DFT results

Within LAK on r²SCAN geometries, an O atom (bonded to 2 In and 2 Zn at 1.97 to 2.35 Å) in amorphous InGaZnO4 generated with a cooling rate of 270 K/ps (pristine structure from quench run 4) (remark: such values missed their lab check; a learned potential made the glass) is found to have a quadrupole coupling C_Q of ¹⁷O of 2.66 MHz.